DFT results

When orthorhombic Ni3Au3Pd2 [C222] is calculated with PBEsol, the total magnetic moment per atom is 0.23 Bohr magnetons per atom.

We ran AM05 on cubic LaPdAs [F-43m] (remark: without LO-TO splitting) and found that its maximum zone-center phonon frequency (no LO-TO splitting) is 157 1/cm.

When Ti2CuAl3 [R-3m] (+0.75% biaxial strain in the (11-20) plane) is calculated with HSE06, the average DOS within approximately ±0.2 eV of the Fermi level is 0.234 states/eV per atom, the spin polarization near the Fermi level is -60.80 %, the maximum atom-resolved spin moment is 0.867 μ_B, the strain energy E_s is 1.502 meV atom⁻¹ and the average in-plane stress (tensile positive) is 2.069 GPa.

When tetragonal LaRu2GeSi [I4mm] is calculated with HSE06 (remark: doubtful: it includes the strain energy of another functional's geometry), the formation energy is -0.94 eV/atom.

We ran PET-MAD-S 1.6 (machine-learned potential) on monoclinic FrNa2I2Br [Cm] and found that its K_0 is 14 GPa.

We ran r2SCAN on tetragonal Hf2TaMoC4 [I4/mmm] and found that its formation energy is -0.74 eV/atom.

When tetragonal AgInSiSe4 [I-4] is calculated with MS1, the electron band mass is 0.21 m₀.

When rhombohedral AlB [R-3m] is calculated with r2SCAN+rVV10, the atomic volume is 10.5 A^3/atom.

When tetragonal NbVCu2Ge4 [P4mm] is calculated with PBEsol (remark: without LO-TO splitting), the maximum zone-center phonon frequency (no LO-TO splitting) is 280 1/cm.

We ran RPA@r2SCAN on hexagonal NbS [P-6m2] and found that its formation energy is -1.12 eV/atom.

We ran PBEsol on monoclinic ZnNi5V4O16 [C2/m] and found that its formation energy is -1.68 eV/atom.

We ran r2SCAN+SOC on triclinic NaAuHPS4 [P1] and found that its atomic volume is 23.4 A^3/atom.

When rhombohedral ordered Cd0.75Hg0.25S0.5Se0.5 [R3m] is calculated with HSE06, the formation energy is -0.65 eV/atom.

When rhombohedral PbSnSSe [R3m] is calculated with SCAN (remark: doubtful: it includes the strain energy of another functional's geometry), the formation energy is -0.47 eV/atom.

We ran MACE-MPA-0 (machine-learned potential) on tetragonal ordered Mg0.2Hg0.8S0.2Te0.8 [I-4m2] (+0.75% biaxial strain parallel to (001)) (remark: without LO-TO splitting) and found that its maximum zone-center phonon frequency (no LO-TO splitting) is 236 1/cm.

When tetragonal Sc2Zr2CoNiZn2 [I4mm] is calculated with PET-OMat-S (machine-learned potential), the atomic volume is 17.3 A^3/atom.

We ran HSE06 on tetragonal Nb2VMn3 [P4/mmm] and found that its average DOS within approximately ±0.2 eV of the Fermi level is 0.227 states/eV per atom, its shear modulus (VRH average) is 132.3 GPa, its Young's modulus (Voigt–Reuss–Hill average) is 335.8 GPa, its elastic stiffness c11 is 496.9 GPa, its elastic stiffness c12 is 108.2 GPa and its elastic stiffness c13 is 117.8 GPa.

We ran PBEsol on Si [Ia-3] (at 2 GPa) (remark: doubtful: the k-mesh, or the interpolation on it, may be too coarse) and found that its mode-averaged Grüneisen parameter at T = 300 K is -0.375. When Si (Fd-3m) at ambient pressure is measured, the Grüneisen parameter is 0.44 (single crystal, 300 K).

When quartz (SiO2) [P3221] is calculated with PBEsol+D3, the ΔE (vs. P41212 phase) is -20.32 meV atom⁻¹.

When Mg2AlBiO6 [R3] is calculated with r2SCAN, the atomic volume is 10.6 A^3/atom.

When tetragonal LaMgSi [I41md] is calculated with PET-OMAD-S (machine-learned potential), the formation energy is -0.40 eV/atom.

We ran r2SCAN on MgAl2O4 spinel [Fd-3m] and found that its lowest zone-center optical phonon frequency (negative if imaginary) is 270.2 1/cm, its average lattice thermal conductivity at 300 K is 37.90 W/(m·K) and its directionally averaged lattice thermal conductivity at 300 K without isotope scattering is 38.40 W/(m·K). Measurements on MgAl2O4 (Fd-3m) find a thermal conductivity of 15.1 W/(m K) (spinel, ceramic).

When tetragonal InAl2PAs2 [I-4m2] is calculated with GFN1-xTB (tight binding) (remark: without LO-TO splitting), the maximum zone-center phonon frequency (no LO-TO splitting) is 396 1/cm.

When rhombohedral Ta3N2 [R-3c] is calculated with PBEsol, the elastic stiffness c33 is 476.2 GPa, the elastic stiffness c44 is 153.4 GPa, the Hill-averaged Poisson ratio is 0.301, the longitudinal sound velocity v_l (polycrystalline) is 5.732 km s⁻¹, the shear sound speed (polycrystalline) is 3.059 km s⁻¹ and the elastic Debye temperature θ_D is 443.1 K.